Relaxed structures from a DFT study of Li on Zn's site at the perfect screw dislocation in ZnS (F-43m)

They can include metastable forms and reference structures, such as a clean host or a free molecule. Learned potentials proposed many of the starting structures, and made any amorphous part.

The defect in the dipole's cell (LiS288Zn287, charge -1), relaxed in r2SCAN:
576
Lattice="20.1315 -18.6379 1.9058 19.5898 18.6379 -1.9058 0 0 15.2456" pbc="T T T"
Zn 27.185 9.741 -0.751
Zn 24.975 6.636 -0.656
Zn 13.94 9.661 -0.682
S 24.98 8.97 -0.606
S 13.953 11.987 -0.632
S 22.777 5.851 -0.54
Zn 18.359 6.574 -0.529
S 18.363 8.907 -0.537
Zn 20.557 9.704 -0.513
S 20.552 12.036 -0.396
Zn 16.136 12.771 -0.437
Zn 22.744 12.833 -0.434
S 16.104 15.096 -0.189
S 22.699 15.162 -0.206
Zn 18.279 15.903 -0.133
S 1.88 -0.384 0.164
Zn 4.06 0.428 0.215
Zn 37.173 0.351 0.248
Zn 25.165 -2.654 0.289
S 34.99 -0.457 0.336
Zn 11.924 -2.744 0.398
S 8.47 -0.352 0.408
S 4.031 2.748 0.442
S 29.675 -3.428 0.539
Zn 32.728 3.449 0.635
Zn 6.221 3.543 0.618
Zn 30.497 0.36 0.744
S 6.225 5.864 0.666
Zn 29.603 -5.778 0.778
S 30.521 2.692 0.836
S 32.713 5.788 0.782
Zn 8.431 6.627 0.887
Zn 28.293 6.611 1.017
Zn 10.617 9.731 0.954
Zn 9.796 -5.764 1.125
S 10.656 2.678 1.068
S 12.851 5.783 1.126
S 28.29 8.949 1.128
Zn 10.637 0.354 1.159
S 26.084 5.868 1.235
S 15.056 8.886 1.237
S 7.593 -6.559 1.305
Zn 12.864 3.448 1.271
Zn 26.081 3.536 1.281
Zn 15.052 6.556 1.283
Zn 23.867 9.735 1.317
S 9.809 -3.432 1.36
S 17.285 2.682 1.445
S 19.472 5.814 1.383
Zn 21.667 6.61 1.368
S 21.67 8.944 1.386
Zn 17.25 9.672 1.366
Zn 31.766 -2.751 1.511
S 28.338 -0.32 1.473
S 23.889 2.756 1.457
Zn 19.479 3.48 1.49
S 17.251 12.002 1.464
S 23.863 12.069 1.45
Zn 19.437 12.801 1.522
Zn 5.293 -2.665 1.634
S 15.13 -0.458 1.57
S 21.74 -0.384 1.735
Zn 17.318 0.35 1.657
Zn 23.924 0.424 1.683
Zn 21.577 15.936 1.73
S 19.395 15.128 1.75
S 19.665 -3.511 2.057
Zn 15.26 -2.764 2.073
Zn 21.862 -2.713 2.073
S 5.168 -0.36 2.103
S 38.303 -0.417 2.123
Zn 0.765 0.391 2.093
S 26.269 -3.408 2.189
Zn 28.398 -2.615 2.246
Zn 19.748 -15.157 2.319
S 17.514 -6.636 2.344
S 24.101 -6.576 2.343
Zn 19.714 -5.841 2.285
S 13.086 -3.558 2.309
Zn 33.839 0.309 2.292
Zn 7.338 0.45 2.317
S 17.555 -15.957 2.366
S 19.74 -12.83 2.426
Zn 21.937 -12.027 2.439
S 21.932 -9.707 2.422
Zn 17.527 -8.965 2.444
Zn 15.328 -12.083 2.53
Zn 24.13 -8.862 2.485
Li 26.335 -5.777 2.53
S 31.667 -0.516 2.501
S 33.831 2.654 2.509
S 7.335 2.765 2.535
S 15.326 -9.752 2.576
Zn 13.108 -5.874 2.55
S 28.557 -9.691 2.687
S 30.767 -6.58 2.736
Zn 31.607 6.581 2.716
Zn 29.399 3.479 2.788
S 9.541 5.812 2.825
Zn 10.904 -8.92 2.861
Zn 9.538 3.483 2.928
S 29.401 5.819 2.894
S 11.739 8.916 2.891
S 10.903 -6.584 2.985
Zn 11.742 6.586 3.003
Zn 13.941 9.663 3.129
Zn 27.185 9.741 3.061
Zn 32.955 -5.874 3.165
Zn 6.474 -5.787 3.243
S 11.807 -0.522 3.216
S 13.97 2.652 3.209
S 27.195 2.772 3.175
S 16.163 5.781 3.204
Zn 24.975 6.635 3.155
S 24.98 8.97 3.206
S 13.952 11.989 3.177
Zn 16.167 3.446 3.329
S 22.777 5.852 3.272
Zn 18.359 6.574 3.282
S 18.363 8.908 3.273
Zn 20.556 9.704 3.298
S 32.95 -3.556 3.404
Zn 8.593 -2.621 3.42
Zn 13.984 0.311 3.426
Zn 27.192 0.444 3.383
S 20.59 2.718 3.408
Zn 22.781 3.518 3.36
S 20.552 12.036 3.415
Zn 16.136 12.772 3.373
Zn 22.743 12.833 3.378
S 6.423 -3.45 3.491
Zn 35.114 -2.764 3.641
S 18.441 -0.417 3.593
S 25.019 -0.339 3.612
Zn 20.63 0.386 3.618
S 16.103 15.096 3.622
S 22.699 15.162 3.606
Zn 18.279 15.904 3.678
Zn 18.556 -2.739 3.94
S 16.371 -3.543 3.997
S 22.967 -3.476 4.011
Zn 25.165 -2.673 4.038
S 1.88 -0.384 3.976
Zn 4.059 0.427 4.027
S 34.991 -0.456 4.148
Zn 37.174 0.353 4.059
S 20.863 -15.921 4.211
S 20.807 -6.602 4.21
Zn 16.41 -5.868 4.246
Zn 23.025 -5.823 4.203
Zn 11.924 -2.744 4.209
S 8.47 -0.352 4.22
Zn 16.438 -15.192 4.293
Zn 23.054 -15.116 4.258
S 23.051 -12.791 4.347
Zn 18.633 -12.062 4.338
S 18.631 -9.732 4.348
Zn 20.833 -8.929 4.316
S 4.03 2.748 4.254
S 16.434 -12.858 4.419
S 25.258 -9.667 4.407
S 14.217 -6.652 4.445
S 29.683 -3.447 4.356
Zn 32.722 3.443 4.447
Zn 6.22 3.541 4.429
Zn 25.249 -11.985 4.461
Zn 14.219 -8.979 4.495
S 27.507 -6.596 4.477
S 6.225 5.862 4.477
Zn 27.475 -8.881 4.586
Zn 29.65 -5.792 4.619
Zn 30.492 0.343 4.552
S 30.515 2.678 4.648
S 32.711 5.783 4.594
S 12.01 -9.721 4.736
Zn 8.437 6.603 4.708
Zn 28.293 6.611 4.829
Zn 10.633 9.713 4.773
Zn 9.796 -5.764 4.936
S 10.656 2.678 4.88
S 12.851 5.782 4.937
S 28.29 8.948 4.939
Zn 10.636 0.353 4.97
S 26.084 5.867 5.047
S 15.057 8.886 5.048
S 7.593 -6.559 5.117
Zn 12.864 3.447 5.082
Zn 26.08 3.535 5.092
Zn 15.052 6.556 5.093
Zn 23.867 9.735 5.128
S 9.809 -3.432 5.172
S 19.471 5.814 5.194
Zn 21.666 6.611 5.18
S 21.669 8.945 5.197
Zn 17.25 9.673 5.177
Zn 31.763 -2.762 5.319
S 28.326 -0.354 5.29
S 17.284 2.682 5.256
S 23.887 2.759 5.273
Zn 19.478 3.481 5.3
S 17.25 12.003 5.276
S 23.862 12.069 5.261
Zn 19.437 12.802 5.333
Zn 5.293 -2.665 5.445
S 15.129 -0.458 5.381
S 21.736 -0.381 5.55
Zn 17.317 0.351 5.467
Zn 23.917 0.429 5.497
Zn 21.577 15.937 5.541
S 19.395 15.129 5.561
S 19.662 -3.508 5.871
Zn 15.259 -2.764 5.884
Zn 21.855 -2.708 5.88
S 5.168 -0.36 5.915
S 38.303 -0.416 5.934
Zn 0.765 0.392 5.904
S 26.275 -3.46 6.024
Zn 19.75 -15.153 6.13
Zn 19.707 -5.837 6.097
S 13.085 -3.558 6.12
Zn 28.437 -2.641 6.076
Zn 33.837 0.307 6.103
Zn 7.338 0.45 6.129
S 17.557 -15.955 6.177
S 19.745 -12.824 6.237
Zn 21.943 -12.02 6.248
S 21.944 -9.692 6.232
S 17.512 -6.636 6.158
S 24.135 -6.564 6.163
Zn 15.326 -12.085 6.341
Zn 17.526 -8.966 6.255
Zn 24.15 -8.891 6.289
Zn 26.362 -5.813 6.276
S 31.664 -0.521 6.313
S 33.83 2.652 6.32
S 7.335 2.765 6.347
S 15.326 -9.753 6.388
Zn 13.107 -5.874 6.361
S 28.574 -9.715 6.519
Zn 31.606 6.579 6.527
S 30.791 -6.596 6.573
Zn 29.398 3.476 6.598
S 9.545 5.805 6.645
Zn 10.904 -8.92 6.672
Zn 9.54 3.476 6.743
S 29.4 5.815 6.705
S 11.747 8.908 6.711
S 10.903 -6.584 6.796
Zn 11.747 6.578 6.819
Zn 13.947 9.658 6.944
Zn 27.185 9.74 6.872
Zn 32.975 -5.877 6.987
S 11.807 -0.522 7.028
S 13.969 2.651 7.02
S 27.194 2.764 6.985
S 16.163 5.781 7.016
Zn 24.975 6.635 6.967
S 24.979 8.97 7.017
S 13.957 11.985 6.998
Zn 6.474 -5.787 7.054
Zn 16.166 3.446 7.14
S 22.776 5.853 7.084
Zn 18.358 6.575 7.093
S 18.363 8.908 7.085
Zn 20.556 9.705 7.109
S 32.949 -3.558 7.218
Zn 8.593 -2.621 7.231
Zn 13.984 0.31 7.238
Zn 27.199 0.438 7.195
S 20.588 2.72 7.22
Zn 22.778 3.52 7.173
S 20.552 12.037 7.226
Zn 16.141 12.772 7.188
Zn 22.744 12.834 7.189
S 6.423 -3.45 7.302
S 18.438 -0.416 7.405
S 25.026 -0.359 7.417
Zn 20.625 0.388 7.431
S 16.103 15.096 7.434
S 22.699 15.163 7.417
Zn 35.115 -2.763 7.453
Zn 18.279 15.904 7.49
S 16.369 -3.543 7.809
S 22.966 -3.475 7.823
Zn 18.553 -2.736 7.752
S 1.881 -0.383 7.787
Zn 4.06 0.429 7.838
Zn 25.157 -2.675 7.879
Zn 37.174 0.353 7.87
S 20.863 -15.919 8.023
S 20.82 -6.6 8.016
Zn 23.023 -5.808 8.042
Zn 11.923 -2.745 8.02
S 34.991 -0.456 7.959
S 8.47 -0.352 8.032
Zn 16.437 -15.192 8.104
Zn 23.054 -15.115 8.069
Zn 18.634 -12.061 8.149
Zn 20.835 -8.931 8.129
Zn 16.408 -5.867 8.059
S 4.031 2.751 8.065
S 16.435 -12.857 8.23
S 23.051 -12.788 8.158
S 18.635 -9.73 8.159
S 25.253 -9.666 8.224
S 29.674 -3.44 8.172
Zn 6.221 3.542 8.241
Zn 25.25 -11.993 8.273
Zn 14.219 -8.98 8.306
S 14.215 -6.652 8.257
S 27.458 -6.564 8.251
Zn 32.723 3.444 8.258
S 6.225 5.866 8.29
Zn 27.463 -8.895 8.38
Zn 29.657 -5.775 8.414
Zn 30.495 0.346 8.363
S 32.711 5.783 8.405
S 12.009 -9.722 8.548
S 30.515 2.679 8.46
Zn 8.434 6.614 8.516
Zn 28.292 6.609 8.639
Zn 10.633 9.716 8.583
Zn 9.795 -5.764 8.747
S 10.658 2.675 8.694
Zn 10.637 0.35 8.783
S 12.854 5.779 8.753
S 28.289 8.947 8.75
S 7.592 -6.559 8.928
Zn 12.866 3.445 8.896
Zn 26.08 3.532 8.902
S 26.083 5.864 8.857
Zn 15.055 6.553 8.907
S 15.06 8.883 8.863
Zn 23.866 9.736 8.94
S 9.809 -3.432 8.983
S 19.47 5.815 9.006
Zn 21.665 6.612 8.992
S 21.669 8.946 9.008
Zn 17.253 9.672 8.989
Zn 31.775 -2.754 9.13
S 28.329 -0.353 9.107
S 17.283 2.683 9.068
S 23.888 2.751 9.08
Zn 19.476 3.482 9.113
S 17.253 12.002 9.089
S 23.862 12.069 9.073
Zn 19.439 12.802 9.146
S 15.127 -0.458 9.193
Zn 5.293 -2.664 9.256
Zn 17.315 0.352 9.28
Zn 23.92 0.421 9.305
S 21.737 -0.383 9.359
S 19.395 15.129 9.373
Zn 21.577 15.937 9.353
S 19.661 -3.509 9.68
Zn 15.258 -2.763 9.695
Zn 21.852 -2.706 9.699
S 5.168 -0.359 9.726
S 38.303 -0.416 9.745
Zn 0.765 0.393 9.716
S 26.278 -3.449 9.844
Zn 19.749 -15.153 9.941
Zn 19.712 -5.837 9.908
S 13.084 -3.558 9.932
Zn 28.448 -2.631 9.914
Zn 33.838 0.307 9.914
Zn 7.338 0.451 9.94
S 17.557 -15.955 9.988
S 19.745 -12.823 10.049
S 21.942 -9.692 10.045
S 17.516 -6.636 9.967
S 24.13 -6.566 9.981
Zn 21.942 -12.022 10.062
Zn 17.527 -8.966 10.067
Zn 24.145 -8.897 10.115
Zn 26.336 -5.789 10.111
S 31.665 -0.521 10.123
S 33.83 2.652 10.131
Zn 15.326 -12.085 10.152
S 15.327 -9.753 10.199
Zn 13.105 -5.874 10.172
S 7.335 2.766 10.158
S 28.564 -9.694 10.319
Zn 31.606 6.579 10.338
S 30.77 -6.59 10.37
Zn 29.398 3.477 10.41
Zn 10.903 -8.921 10.483
S 9.543 5.811 10.451
S 29.4 5.816 10.516
S 11.742 8.913 10.52
S 10.901 -6.585 10.607
Zn 9.539 3.482 10.552
Zn 11.745 6.582 10.629
Zn 27.185 9.741 10.683
Zn 32.966 -5.875 10.795
S 11.807 -0.523 10.841
S 13.97 2.65 10.834
S 27.194 2.766 10.796
S 16.164 5.78 10.829
Zn 24.974 6.635 10.777
S 24.979 8.97 10.828
Zn 13.945 9.66 10.754
S 13.954 11.986 10.804
Zn 6.474 -5.786 10.866
S 22.776 5.851 10.893
Zn 18.359 6.574 10.906
S 18.364 8.907 10.898
Zn 20.557 9.705 10.922
S 32.946 -3.558 11.031
Zn 8.593 -2.62 11.043
Zn 27.197 0.442 11.012
S 20.588 2.719 11.03
Zn 16.167 3.446 10.954
Zn 22.779 3.518 10.981
S 20.553 12.036 11.038
Zn 16.138 12.771 10.998
Zn 22.744 12.833 11.001
S 6.423 -3.45 11.113
Zn 13.984 0.31 11.051
S 18.438 -0.416 11.214
S 25.025 -0.359 11.227
Zn 20.626 0.387 11.243
S 16.103 15.095 11.246
S 22.699 15.162 11.228
Zn 35.114 -2.765 11.265
Zn 18.279 15.903 11.301
S 16.368 -3.543 11.619
S 22.965 -3.474 11.633
Zn 18.552 -2.736 11.564
S 1.881 -0.384 11.598
Zn 4.06 0.428 11.65
Zn 25.157 -2.671 11.71
Zn 37.174 0.352 11.682
S 20.863 -15.919 11.834
S 20.818 -6.6 11.825
Zn 11.924 -2.745 11.833
S 34.991 -0.457 11.769
S 8.47 -0.352 11.843
Zn 16.437 -15.192 11.916
Zn 23.054 -15.114 11.881
Zn 20.834 -8.93 11.947
Zn 16.407 -5.867 11.867
Zn 23.022 -5.806 11.874
S 4.031 2.749 11.876
S 16.435 -12.857 12.042
S 23.05 -12.787 11.971
Zn 18.633 -12.061 11.962
S 18.634 -9.73 11.97
S 25.251 -9.665 12.04
S 27.449 -6.555 12.043
S 29.67 -3.435 11.982
Zn 25.25 -11.992 12.089
Zn 14.218 -8.98 12.117
S 14.214 -6.652 12.066
Zn 32.723 3.445 12.07
Zn 6.221 3.542 12.052
S 6.224 5.864 12.101
Zn 27.46 -8.888 12.198
Zn 29.651 -5.772 12.229
Zn 30.49 0.349 12.179
S 32.711 5.784 12.216
S 30.516 2.682 12.271
Zn 8.432 6.619 12.325
S 12.009 -9.722 12.358
Zn 10.623 9.726 12.391
S 10.656 2.678 12.504
Zn 28.293 6.612 12.45
Zn 9.795 -5.764 12.559
Zn 10.636 0.353 12.594
S 12.852 5.782 12.562
S 28.289 8.949 12.561
S 7.592 -6.559 12.739
Zn 12.864 3.447 12.707
Zn 26.079 3.537 12.713
S 26.084 5.868 12.668
Zn 15.053 6.555 12.718
S 15.057 8.885 12.673
S 9.809 -3.432 12.795
S 19.472 5.814 12.818
Zn 21.667 6.61 12.803
S 21.67 8.944 12.82
Zn 17.251 9.672 12.801
Zn 23.867 9.735 12.751
Zn 31.773 -2.75 12.946
S 28.328 -0.351 12.917
S 17.285 2.682 12.88
S 23.887 2.756 12.888
Zn 19.478 3.48 12.925
S 17.251 12.002 12.9
S 23.863 12.069 12.884
S 15.129 -0.458 13.005
Zn 19.437 12.802 12.957
Zn 5.293 -2.664 13.068
Zn 17.318 0.35 13.093
Zn 23.917 0.427 13.114
S 21.736 -0.384 13.168
S 19.395 15.128 13.184
Zn 21.577 15.936 13.164
S 19.66 -3.508 13.489
Zn 15.26 -2.764 13.508
Zn 21.854 -2.709 13.519
S 5.168 -0.36 13.538
Zn 0.765 0.391 13.527
S 38.303 -0.417 13.556
Zn 19.704 -5.837 13.717
S 13.085 -3.558 13.744
S 26.274 -3.448 13.655
Zn 28.441 -2.633 13.732
Zn 33.84 0.309 13.725
S 17.557 -15.955 13.799
Zn 19.75 -15.154 13.753
S 17.509 -6.637 13.775
S 24.131 -6.562 13.793
Zn 7.339 0.451 13.751
S 19.745 -12.824 13.86
Zn 21.942 -12.02 13.876
S 21.942 -9.692 13.858
Zn 17.525 -8.966 13.879
Zn 24.146 -8.888 13.937
S 31.667 -0.516 13.934
S 33.831 2.654 13.942
Zn 15.326 -12.085 13.964
S 15.325 -9.753 14.009
Zn 13.107 -5.874 13.984
Zn 26.355 -5.799 13.955
S 7.335 2.765 13.969
S 28.56 -9.696 14.126
Zn 31.607 6.582 14.15
S 30.773 -6.582 14.175
Zn 29.399 3.482 14.221
Zn 10.904 -8.92 14.295
S 9.541 5.813 14.26
S 29.401 5.821 14.327
S 11.738 8.917 14.327
S 10.902 -6.584 14.418
Zn 9.538 3.484 14.363
Zn 11.742 6.587 14.439
Zn 32.963 -5.873 14.604
S 13.97 2.651 14.644
S 27.194 2.776 14.606
S 16.163 5.78 14.64
Zn 6.474 -5.787 14.677
S 11.807 -0.522 14.651
S 32.948 -3.556 14.842
Zn 27.194 0.451 14.82
S 20.59 2.718 14.842
Zn 16.167 3.446 14.764
Zn 22.781 3.517 14.794
S 6.423 -3.45 14.925
Zn 8.593 -2.62 14.854
Zn 13.985 0.31 14.862
S 18.441 -0.418 15.027
S 25.021 -0.343 15.03
Zn 35.114 -2.764 15.077
Zn 20.63 0.386 15.055
S 16.371 -3.543 15.431
S 22.968 -3.477 15.438
Zn 18.556 -2.739 15.377
S 20.863 -15.921 15.645
S 20.802 -6.602 15.628
Zn 16.438 -15.192 15.727
Zn 23.053 -15.116 15.692
Zn 16.41 -5.868 15.68
Zn 23.018 -5.821 15.703
S 23.051 -12.791 15.782
Zn 18.632 -12.062 15.773
S 18.631 -9.732 15.781
Zn 20.832 -8.928 15.76
S 16.434 -12.858 15.853
Zn 25.249 -11.986 15.899
S 25.252 -9.669 15.851
Zn 14.219 -8.979 15.929
S 14.216 -6.651 15.878
S 27.442 -6.547 15.856
Zn 27.453 -8.84 15.997
S 12.01 -9.72 16.17
